Simulation summary

HSE06 run on Zn8Sn3GeO16 [Cm] finished: Zn2GeO4–Zn2SnO4 mixing energy (Imma endmembers as reference) = 0.602 meV per atom